Within LAK on r²SCAN geometries, an O atom (neighbours Ga at 1.83 Å (which has 3 O), Ga at 1.92 Å (5 O), Zn at 1.92 Å (4 O); 3.72 Å from the defect) at an O vacancy holding one H (charge 0; as H on metal; the missing O was bonded to 1 Ga and 2 Zn; nearest metals Zn at 1.9 Å, Ga at 1.9 Å, Zn at 2.2 Å, Ga at 2.8 Å and Zn at 2.9 Å) in amorphous InGaZnO₄ (a-InGaZnO₄) (remark: not checked against measurements; a learned potential made the glass; the structure isn't a minimum in HSE06; this form is never the stable one in HSE06) is found to have an isotropic ¹⁷O hyperfine coupling of -38.5 MHz, a principal ¹⁷O hyperfine value (smallest in size) of -24.0 MHz, a principal ¹⁷O hyperfine value (middle in size) of -24.3 MHz and a principal ¹⁷O hyperfine value (largest in size) of -67.2 MHz.